Simulation summary

With RPBE on rescaled r2SCAN geometries, we obtain for the bound vacancy–chlorine pair in cubic Rh (Fm$\bar{3}$m) (chlorine uptake from HCl with H$_{2}$ evolution, at a site bordered by 12 Rh, counting the cost of creating the vacancy) (remark: not checked against measurements) an E$_{sol}$ (no ZPE) of 3.95 eV and an E$_{sol}$ incl. r2SCAN ZPE of 3.93 eV.
With TASK, we obtain for H_i near the SiO$_{2}$/GaN(1$\bar{1}$00) interface (5.7 Å into the GaN from interface 1, bonded to 1 Ga + 1 N at charge +1, bonded to 3 Ga at charge -1) (remark: one site in one model; the H stays a proton, with its electrons on the stack's own atoms; the same calculation in HSE06 missed its lab check) a defect effective U parameter centered on charge state 0 of -1.39 eV.
With RPBE//rev-vdW-DF2, we obtain for the bond-breaking step that turns adsorbed CH$_{3}$CCHC(CH$_{3}$)O into adsorbed CH$_{3}$CCHC(CH$_{2}$)O plus hydrogen adatom on Co/Si-terminated CoSi(100) (remark: not checked against measurements) a reaction energy relative to isolated adsorbed species, without coadsorbate interactions of 0.14 eV.
With HSE06-D3(BJ)//r2SCAN+rVV10, we obtain for the reaction O-Hf(NEtMe)3* + H2O → O-Hf(NEtMe)2(OH)* + HNEtMe (co-reactant's ligand exchange; following O-H* + Hf(NEtMe)4 → O-Hf(NEtMe)3* + HNEtMe; the grafted Hf is bonded to two O of the surface) on hydroxylated monoclinic ZrO$_{2}$($\bar{1}$11) with 4.5 bridging OH/nm² (1.33 nm² simulation cell) (remark: not checked against measurements) an adsorption energy of the reactant before it reacts (negative values mean binding) of -1.22 eV, a reaction energy with both reactants and products at infinite separation of -0.63 eV, a reaction energy at the most stable site found, from separated reactants to separated products of -0.73 eV, a pre-desorption reaction energy, from separated reactants to adsorbed products of -0.73 eV and a desorption energy of the gas-phase product of 0.10 eV.
Calculations on Zr on Si's site in alpha-quartz SiO2 (P3221) (charge -1, spin 1/2, about C2 symmetry, nucleus: Zr with 4 O at 2.00 to 2.02 Å, part of the defect and with the most spin) with PBEsol on HSE06 geometries (remark: not checked against measurements; a lower, rearranged state exists) yield a C$_{Q}$(⁹¹Zr) of -58.4 MHz.
With HSE06 on r2SCAN geometries, we obtain for an In atom (bonded to 5 O; 3.95 Å from the defect) at interstitial H (charge -1; as a hydroxyl; nearest metals In at 2.5 Å, In at 2.6 Å, In at 2.6 Å, In at 2.7 Å and Zn at 3.4 Å) in amorphous In-Ga-Zn oxide (In:Ga:Zn = 5:1:3) (remark: such values missed their lab check, which had only other elements; a learned potential made the glass; it may ionize in a larger cell; metals trap two of the electrons, and in HSE06 such forms are almost never as stable as charge +1; includes a lasting rearrangement of the glass; the sign means little, as η is near 1) a quadrupole coupling constant C_Q of ¹¹⁵In of 251 MHz.
With r2SCAN + T-matrix and Boltzmann transport, we obtain for interstitial Li in C (Fd-3m) (charge +1, no free-carrier scattering, 1e20 defects/cm³) (remark: this method missed its lab check on dopants that give free carriers) a mean inverse phonon lifetime at 4 THz from defect-induced force-constant changes alone of 0.038 ns⁻¹, a mean inverse phonon lifetime at 6 THz from defect-induced force-constant changes alone of 0.20 ns⁻¹, a mean inverse phonon lifetime at 8 THz from defect-induced force-constant changes alone of 0.66 ns⁻¹, a mean inverse phonon lifetime at 12 THz from defect-induced force-constant changes alone of 3.5 ns⁻¹, a mean inverse phonon lifetime at 16 THz from defect-induced force-constant changes alone of 12 ns⁻¹ and a mean inverse phonon lifetime at 24 THz from defect-induced force-constant changes alone of 49 ns⁻¹.
Calculations on acidic Ga–As hydrolysis (cluster: Ga(OH)$_{2}$(H$_{2}$O)-AsH$_{2}$, model for: GaAs, etchant: aq. H$_{3}$O⁺) (hydrolysis in 1 M etchant with 4 extra explicit solvent waters) with ωB97M-V/SMD//B3LYP-D4 (remark: this method missed its lab check; the metal has fewer neighbors than in many solids, so may react far more easily than its film; the metal may hold too few waters; ωB97M-V's barriers on metals are below measured ones) yield a Gibbs free energy of activation ΔG‡ at 25 °C for the greatest climb from the reactants or any previously reached minimum of 78.2 kJ/mol and a log10 of the per-bond transition state theory rate in s⁻¹ at 25 °C in 1 M etchant of -0.9.